First-principles data

optPBE-vdW run on Si2Se, neutral selenium antisite on the silicon site (next to 2 Se and 2 Si) in a sheet, periodic cell with 24 atoms (remark: doubtful) finished: ionization energy = 4.93 eV
GGA-PBEsol run on HfZrSnS6, Ti substituting for Sn in a sheet, 1 in 4 finished: ionization energy = 6.46 eV
GGA-PBEsol run on KAuCdS2(010) slab (P2/c), film thickness 5.3 Å finished: ionization energy = 4.82 eV
r²SCAN+D3(BJ) run on MgZnS2 (Pnma), (100) surface, 9.4 Å film finished: ionization energy = 5.85 eV
HISS+SOC run on SrLaCuSe3 (P21/m), (010) surface, 8.2 Å film finished: ionization energy = 5.47 eV
GGA-PBEsol run on MgTi3O6(11-20) slab (R-3), film thickness 5.2 Å finished: ionization energy = 4.02 eV
r²SCAN+D4 run on ferruccite (sodium tetrafluoroborate), (100) surface, film thickness 3.4 Å finished: ionization energy = 9.72 eV
HSE run on calcium hexafluorotitanate (CaTiF6) (C2/m), (010) surface, film thickness 11.6 Å finished: ionization energy = 10.30 eV
HSE run on Sn2BiSbTe5(010) slab (Cm), film thickness 12.4 Å finished: ionization energy = 4.79 eV
r²SCAN run on InGa3Al2As6(100) slab (C2), film thickness 6.1 Å finished: ionization energy = 5.42 eV
MGGAC run on Bi2STeI2, ultrathin sheet (remark: doubtful) finished: ionization energy = 6.68 eV
TASK run on ordered W0.5Mo0.5AlN2(11-20) slab (P3m1), film thickness 6.0 Å finished: ionization energy = 3.66 eV
r²SCAN run on Sc2V2O7 (C2/m), (010) surface, 8.9 Å film finished: ionization energy = 3.63 eV
r²SCAN run on Ga2AlP3(010) slab (Cc), film thickness 5.8 Å finished: ionization energy = 5.71 eV
MS0 run on WMo2Se4Te2, substitutional sulfur on the selenium site (site 2 of 4) in a sheet, 1 in every 12 substituted (remark: doubtful) finished: ionization energy = 5.50 eV
r²SCAN run on scandium oxybromide (ScOBr), ultrathin sheet finished: ionization energy = 7.62 eV
GGA-PBEsol run on RbCl2F (Cm), (010) surface, 9.2 Å film finished: ionization energy = 6.27 eV
GGA-PBEsol run on AuSbS2(001) slab (P-1), film thickness 11.9 Å finished: ionization energy = 5.60 eV
HSE run on SrMg2As2(11-20) slab (P-3m1), film thickness 13.2 Å finished: ionization energy = 4.63 eV
HSE run on Cu2GeSe2Te(100) slab (Imm2), film thickness 8.1 Å (remark: doubtful: this k-mesh is coarse for a metal) finished: ionization energy = 5.41 eV
LDA run on scandium(III) telluride (Sc2Te3) (C2/m), (010) surface, film thickness 6.1 Å finished: ionization energy = 4.90 eV
TASK run on Sr2HgAsSb(100) slab (Cmc2_1), film thickness 9.2 Å finished: ionization energy = 4.18 eV
r²SCAN run on CrAlSe3 (Cmc2_1), ultrathin sheet, 2 ML finished: ionization energy = 6.07 eV
r²SCAN+SOC run on CsZnAs(010) slab (C2/m), film thickness 4.2 Å finished: ionization energy = 3.10 eV
GGA-PBEsol run on FrVTe2(001) slab (C2/c), film thickness 11.3 Å finished: ionization energy = 3.91 eV
LDA run on SrSbS2I (P21/m), (010) surface, 15.7 Å film finished: ionization energy = 5.40 eV
GGA-PBEsol run on AgCd2AlS4(100) slab (I-42m), film thickness 5.7 Å finished: ionization energy = 6.15 eV
LDA run on ordered GeSe0.75Te0.25 (P2_1/m), ultrathin sheet, number of layers: 1 (remark: doubtful: it relaxed to a cell whose proportions differ from the given one's by over 8%) finished: ionization energy = 4.34 eV
r²SCAN run on MgAg2SiS4(100) slab (I-42m), film thickness 5.5 Å finished: ionization energy = 5.97 eV
BEEF-vdW run on InBSb2(11-20) slab (P3m1), film thickness 8.1 Å finished: ionization energy = 4.65 eV
GGA-PBEsol run on NaAcPo2(10-10) slab (R-3m), film thickness 8.3 Å finished: ionization energy = 4.25 eV
LDA run on ullmannite-type IrBiSe(001) slab, film thickness 12.6 Å finished: ionization energy = 4.87 eV